{"formula": "Pd6PtAu5", "sg": "Immm, no. 71", "xc": "r2SCAN", "average partial charge on palladium by Bader partitioning [e]": 0.09, "average partial charge on platinum by Bader partitioning [e]": -0.14, "average partial charge on gold by Bader partitioning [e]": -0.08}
{"formula": "Pb2HgCrO6", "sg": "P-1, no. 2", "xc": "r2SCAN+rVV10", "average partial charge on lead by Bader partitioning [e]": 1.45, "average partial charge on mercury by Bader partitioning [e]": 1.00, "average partial charge on chromium by Bader partitioning [e]": 2.16, "average partial charge on oxygen by Bader partitioning [e]": -1.01}
{"formula": "PtCuZn3Sn2", "sg": "P63/mmc, no. 194", "xc": "r2SCAN", "average partial charge on platinum by Bader partitioning [e]": -1.26, "average partial charge on copper by Bader partitioning [e]": -0.39, "average partial charge on zinc by Bader partitioning [e]": 0.18, "average partial charge on tin by Bader partitioning [e]": 0.56}
{"formula": "MgZrZn2", "sg": "P4/mmm, no. 123", "xc": "r2SCAN", "average partial charge on magnesium by Bader partitioning [e]": 1.53, "average partial charge on zirconium by Bader partitioning [e]": 1.04, "average partial charge on zinc by Bader partitioning [e]": -1.29}
{"formula": "ScRh3Ge2", "sg": "P63/mmc, no. 194", "xc": "r2SCAN", "average partial charge on scandium by Bader partitioning [e]": 1.67, "average partial charge on rhodium by Bader partitioning [e]": -0.70, "average partial charge on germanium by Bader partitioning [e]": 0.21}
{"formula": "Mg4RhPd3", "sg": "R-3m, no. 166", "xc": "r2SCAN", "average partial charge on magnesium by Bader partitioning [e]": 1.58, "average partial charge on rhodium by Bader partitioning [e]": -1.74, "average partial charge on palladium by Bader partitioning [e]": -1.53}
{"formula": "Pt14CuGe", "sg": "Cmmm, no. 65", "xc": "r2SCAN", "average partial charge on platinum by Bader partitioning [e]": -0.09, "average partial charge on copper by Bader partitioning [e]": 0.44, "average partial charge on germanium by Bader partitioning [e]": 0.77}
{"formula": "Sc4CuC2Bi", "sg": "P-6m2", "xc": "r2SCAN", "average partial charge on scandium by Bader partitioning [e]": 1.64, "average partial charge on copper by Bader partitioning [e]": -1.16, "average partial charge on carbon by Bader partitioning [e]": -2.24, "average partial charge on bismuth by Bader partitioning [e]": -0.90}
{"formula": "HfTiMoRh", "sg": "F-43m, no. 216", "xc": "r2SCAN", "average partial charge on hafnium by Bader partitioning [e]": 1.32, "average partial charge on titanium by Bader partitioning [e]": 1.32, "average partial charge on molybdenum by Bader partitioning [e]": -0.90, "average partial charge on rhodium by Bader partitioning [e]": -1.74}
{"formula": "Y2CoPdAl4", "sg": "Amm2, no. 38", "xc": "r2SCAN", "average partial charge on yttrium by Bader partitioning [e]": 1.62, "average partial charge on cobalt by Bader partitioning [e]": -3.31, "average partial charge on palladium by Bader partitioning [e]": -3.27, "average partial charge on aluminum by Bader partitioning [e]": 0.84}
{"formula": "HgAsP", "sg": "P-1", "xc": "r2SCAN+rVV10", "average partial charge on mercury by Bader partitioning [e]": 0.05, "average partial charge on arsenic by Bader partitioning [e]": 0.12, "average partial charge on phosphorus by Bader partitioning [e]": -0.16}
{"formula": "CsFeTiSe3", "sg": "P21/m, no. 11", "xc": "r2SCAN+rVV10", "average partial charge on cesium by Bader partitioning [e]": 0.79, "average partial charge on iron by Bader partitioning [e]": 0.73, "average partial charge on titanium by Bader partitioning [e]": 1.65, "average partial charge on selenium by Bader partitioning [e]": -1.06}
{"formula": "RaGeN2", "sg": "Cmce, no. 64", "xc": "r2SCAN", "average partial charge on radium by Bader partitioning [e]": 1.52, "average partial charge on germanium by Bader partitioning [e]": 1.94, "average partial charge on nitrogen by Bader partitioning [e]": -1.73}
{"formula": "rutile NbO2", "sg": "P42/mnm", "xc": "r2SCAN", "average partial charge on niobium by Bader partitioning [e]": 2.50, "average partial charge on oxygen by Bader partitioning [e]": -1.25}
{"formula": "Li2SrGeO2S2", "sg": "C2, no. 5", "xc": "r2SCAN", "average partial charge on lithium by Bader partitioning [e]": 0.89, "average partial charge on strontium by Bader partitioning [e]": 1.62, "average partial charge on germanium by Bader partitioning [e]": 1.92, "average partial charge on oxygen by Bader partitioning [e]": -1.44, "average partial charge on sulfur by Bader partitioning [e]": -1.22}
{"formula": "NiV2O6", "sg": "P-1, no. 2", "xc": "r2SCAN+U", "average partial charge on nickel by Bader partitioning [e]": 1.44, "average partial charge on vanadium by Bader partitioning [e]": 2.33, "average partial charge on oxygen by Bader partitioning [e]": -1.02}
{"formula": "Na8EuSn6", "sg": "P21/m", "xc": "r2SCAN", "average partial charge on sodium by Bader partitioning [e]": 0.78, "average partial charge on europium by Bader partitioning [e]": 1.24, "average partial charge on tin by Bader partitioning [e]": -1.24}
{"formula": "Zr2AgAl", "sg": "Pmmm", "xc": "r2SCAN", "average partial charge on zirconium by Bader partitioning [e]": 0.96, "average partial charge on silver by Bader partitioning [e]": -1.37, "average partial charge on aluminum by Bader partitioning [e]": -0.55}
{"formula": "Ti5RhPt2", "sg": "P-4m2, no. 115", "xc": "r2SCAN", "average partial charge on titanium by Bader partitioning [e]": 1.14, "average partial charge on rhodium by Bader partitioning [e]": -1.20, "average partial charge on platinum by Bader partitioning [e]": -2.26}
{"formula": "Ag2CdIn2", "sg": "C2/m, no. 12", "xc": "r2SCAN", "average partial charge on silver by Bader partitioning [e]": -0.37, "average partial charge on cadmium by Bader partitioning [e]": 0.25, "average partial charge on indium by Bader partitioning [e]": 0.24}
{"formula": "HgSn3SbP", "sg": "P21/m, no. 11", "xc": "r2SCAN+rVV10", "average partial charge on mercury by Bader partitioning [e]": -0.27, "average partial charge on tin by Bader partitioning [e]": 0.56, "average partial charge on antimony by Bader partitioning [e]": -0.46, "average partial charge on phosphorus by Bader partitioning [e]": -0.96}
{"formula": "Ta3NiC", "sg": "Cmcm, no. 63", "xc": "r2SCAN", "average partial charge on tantalum by Bader partitioning [e]": 1.19, "average partial charge on nickel by Bader partitioning [e]": -1.47, "average partial charge on carbon by Bader partitioning [e]": -2.10}
{"formula": "Na5HgF8", "sg": "I-4, no. 82", "xc": "r2SCAN", "average partial charge on sodium by Bader partitioning [e]": 0.90, "average partial charge on mercury by Bader partitioning [e]": 1.55, "average partial charge on fluorine by Bader partitioning [e]": -0.76}
{"formula": "Ho3Mn3Ga2Si", "sg": "P-62m, no. 189", "xc": "r2SCAN", "average partial charge on holmium by Bader partitioning [e]": 1.45, "average partial charge on manganese by Bader partitioning [e]": 0.10, "average partial charge on gallium by Bader partitioning [e]": -1.57, "average partial charge on silicon by Bader partitioning [e]": -1.52}
{"formula": "AgAu2Sn4", "sg": "C2/m, no. 12", "xc": "r2SCAN", "average partial charge on silver by Bader partitioning [e]": -0.26, "average partial charge on gold by Bader partitioning [e]": -0.90, "average partial charge on tin by Bader partitioning [e]": 0.51}
{"formula": "Ti2Ta4In3C3", "sg": "C2/c, no. 15", "xc": "r2SCAN", "average partial charge on titanium by Bader partitioning [e]": 1.45, "average partial charge on tantalum by Bader partitioning [e]": 1.27, "average partial charge on indium by Bader partitioning [e]": -0.61, "average partial charge on carbon by Bader partitioning [e]": -2.05}
{"formula": "LiCrP2S6", "sg": "C2/c, no. 15", "xc": "r2SCAN+rVV10", "average partial charge on lithium by Bader partitioning [e]": 0.90, "average partial charge on chromium by Bader partitioning [e]": 1.41, "average partial charge on phosphorus by Bader partitioning [e]": 1.27, "average partial charge on sulfur by Bader partitioning [e]": -0.81}
{"formula": "Ba4Nd2Cd3Se10", "sg": "Cmc21", "xc": "r2SCAN+rVV10", "average partial charge on barium by Bader partitioning [e]": 1.46, "average partial charge on neodymium by Bader partitioning [e]": 1.88, "average partial charge on cadmium by Bader partitioning [e]": 0.76, "average partial charge on selenium by Bader partitioning [e]": -1.19}
{"formula": "Mn3Sn3Te2O16", "sg": "Cm, no. 8", "xc": "r2SCAN+U", "average partial charge on manganese by Bader partitioning [e]": 1.75, "average partial charge on tin by Bader partitioning [e]": 2.55, "average partial charge on tellurium by Bader partitioning [e]": 3.39, "average partial charge on oxygen by Bader partitioning [e]": -1.23}
{"formula": "Cs2SnI3Cl", "sg": "Immm", "xc": "r2SCAN+rVV10", "average partial charge on cesium by Bader partitioning [e]": 0.85, "average partial charge on tin by Bader partitioning [e]": 1.10, "average partial charge on iodine by Bader partitioning [e]": -0.68, "average partial charge on chlorine by Bader partitioning [e]": -0.75}
{"formula": "RbCuSb2Se4·H2O", "sg": "Pnma, no. 62", "xc": "r2SCAN", "average partial charge on rubidium by Bader partitioning [e]": 0.84, "average partial charge on copper by Bader partitioning [e]": 0.40, "average partial charge on antimony by Bader partitioning [e]": 1.00, "average partial charge on oxygen by Bader partitioning [e]": -1.22, "average partial charge on hydrogen by Bader partitioning [e]": 0.57, "average partial charge on selenium by Bader partitioning [e]": -0.79}
{"formula": "Pd6PtAg2", "sg": "C2/m, no. 12", "xc": "r2SCAN", "average partial charge on palladium by Bader partitioning [e]": -0.01, "average partial charge on platinum by Bader partitioning [e]": -0.21, "average partial charge on silver by Bader partitioning [e]": 0.13}